gaseous Ru(CO)3(OH2)⁻ (doublet, in loosely held pieces, anion of: aquatricarbonylruthenium) was studied in ωB97X-D3(BJ), where its shortest Ru-C distance equals 1.837 Å. Within r2SCAN on HSE06 geometries, Se$_{Si}$–V$_{Si}$ in diamond cubic elemental silicon (+1 charge state, S = 1/2, symmetry close to Cs) is found to have a net spin on all the Se atoms of 0.01 electrons and a net spin on all the Si atoms of 0.99 electrons. Within r²SCAN, cleavage on the (112) plane of MoSi2 (space group I4/mmm) (C11b structure, cut between atomic planes 0.67 Å apart, with Si outermost on both sides) is found to have a rigid separation energy (at a rigid opening of 0.15 Å) of 0.170 J/m², a rigid separation energy (at a rigid opening of 0.3 Å) of 0.585 J/m², a rigid separation energy (at a rigid opening of 0.45 Å) of 1.139 J/m², a rigid separation energy (at a rigid opening of 0.6 Å) of 1.759 J/m², a rigid separation energy (at a rigid opening of 0.67 Å) of 2.056 J/m² and a rigid separation energy (at a rigid opening of 0.8 Å) of 2.604 J/m². F$_{C}$–Ga$_{Si}$ in 4H-carborundum (space group P6$_3$mc, hexagonal) (4H polytype, charge 0, Cs symmetry, atom: the defect's F, with 1 Si and 1 Ga as neighbours) was studied in r²SCAN, where its on-site force constant (stiffest axis, with all other atoms held) equals 24.1 eV/Å², its on-site force constant (middle axis, with all other atoms held) equals 5.62 eV/Å² and its on-site force constant (softest axis, with all other atoms held) equals 3.41 eV/Å². The reaction OH* + AcOH → OAc* + H2O (AcOH = acetic acid) on OH-covered wurtzite CoO(0001) (5.7 bridging OH/nm²) as a model for the native oxide on Co (1.40 nm² supercell) was studied in r2SCAN+rVV10 (remark: not checked against measurements), where its reaction energy (from the separated reactants to the adsorbed products) equals -1.38 eV, its reaction energy (from the separated reactants to the separated products) equals -0.94 eV and its desorption energy of the gaseous product equals 0.45 eV. the gas-phase reaction Ti(NEtMe)(OMe)3 → Ti(NEtMe)(OMe)2 + OMe was studied in a collision-limit estimate on CCSD(T)//PBE0-D3(BJ) (remark: not checked against measurements), where its log10 of an upper bound on the high-pressure rate constant in s⁻¹ (200 °C) equals -26.5, its log10 of an upper bound on the high-pressure rate constant in s⁻¹ (300 °C) equals -18.5 and its log10 of an upper bound on the high-pressure rate constant in s⁻¹ (400 °C) equals -13.0. Within r²SCAN, interstitial N at the coincidence interface of tetragonal MoSi2(110) with N-terminated WC-type TaN(0001) (interfacial solute density of one atom per 0.71 nm², 4:9 surface cells in coincidence at 0.1°, TaN side strained by 2.8% and 2.5%) (remark: not checked against measurements; an idealized interface, with no sites tried inside the TaN; the fracture surfaces are metastable; the host has moments that may be an artifact) is found to have a free-surface segregation energy from an interstitial site in bulk MoSi2 (negative if bound) (solute on the MoSi2 fracture surface) of -4.15 eV. the gas-phase reaction VF4 + H2O → VF3(OH) + HF was studied in CCSD(T)//PBE0-D3(BJ) (remark: not checked against measurements; the barrier from the reactants' complex may be much higher), where its activation enthalpy at 298 K (one step, from separated reactants) equals 17.7 kJ/mol. Within transition-state theory on r2SCAN+rVV10, a full inhibitor layer of C6H6 (bound by C6H6 → C6H6*) on clean Ru(0001) (grafting density 2.5 molecules/nm², 1.57 nm² simulation cell) (remark: this method missed its lab check on layers' densities and losses) is found to have a log10 of the rate constant of molecular desorption in s⁻¹ (150 °C) of -4.2, a log10 of the rate constant of molecular desorption in s⁻¹ (250 °C) of -0.2, a log10 of the rate constant of molecular desorption in s⁻¹ (350 °C) of 2.6 and a log10 of the rate constant of molecular desorption in s⁻¹ (450 °C) of 4.5. CaNiIn$_4$ (space group Cmcm, orthorhombic) (r2SCAN cell and atomic positions, with b > c > a) was studied in r2SCAN + Boltzmann transport with a constant mean free path (remark: this method missed its lab check), where its ordinary weak-field Hall coefficient at 295 K (negative if electron-like) (field along a) equals 0.989 ×10⁻¹⁰ m³/C, its ordinary weak-field Hall coefficient at 295 K (negative if electron-like) (field along b) equals 1.11 ×10⁻¹⁰ m³/C, its ordinary weak-field Hall coefficient at 295 K (negative if electron-like) (field along c) equals 3.61 ×10⁻¹⁰ m³/C and its ordinary weak-field Hall coefficient at 295 K (negative if electron-like) (averaged over directions) equals 1.90 ×10⁻¹⁰ m³/C. Within LAK on r2SCAN geometries, an O atom (bonded to 1 Ga and 2 Zn; 3.43 Å from the defect) at an O vacancy (charge +2; the missing O was bonded to 2 Ga and 2 Zn; nearest metals Ga at 1.8 Å, Ga at 2.4 Å, Zn at 2.5 Å, Zn at 2.8 Å and Zn at 2.8 Å) in amorphous oxide of Ga and Zn in the atomic ratio 1:1 (remark: such values missed their lab check; a learned potential made the glass; includes a lasting rearrangement of the glass) is found to have a quadrupole coupling C_Q of ¹⁷O of -4.28 MHz. Within ωB97M-V//ωB97X-D3(BJ), gaseous Rh(NMe2)2 (name: bis(dimethylamido)rhodium) (remark: spin-contaminated) is found to have a Rh 4d share of the orbital emptied by vertical ionization of 51 %, a Rh 5s share of the orbital emptied by vertical ionization of 33 %, a N 2p share of the orbital emptied by vertical ionization of 11 % and a root-mean-square radius of the orbital emptied by vertical ionization of 1.5 Å.